Sr2Pd2CuGe3 (Pm) by GGA-PBEsol -> calculated E_gap 0.00 eV
ErTl intermetallic (#221), (110)-oriented surface, 10.6-Å-thick slab by r²SCAN -> calculated E_gap 0.00 eV
CsZn4PAs2 (#123) by HSE -> calculated E_gap 0.49 eV
Mg4SnGeO8 (#216) by TM -> calculated E_gap 2.74 eV
tantalum aluminum silicide TaAlSi (#153), (0001)-oriented surface, 9.0-Å-thick slab by r²SCAN -> calculated E_gap 0.00 eV
calcium ruthenium oxide CaRuO3 (#167), (11-20)-oriented surface, 11.0-Å-thick slab by HSE (remark: doubtful) -> calculated E_gap 0.76 eV; vs measured: bulk CaRuO3 (Pnma): band gap 0 eV (a metal, no gap)
wurtz-stannite Ag2CdSnS4 by r²SCAN -> calculated E_gap 0.73 eV
CaLa intermetallic, film with its surfaces parallel to the (110) planes, around 10 Å thick, {100} surface in the parent cubic setting by optB88-vdW -> calculated E_gap 0.00 eV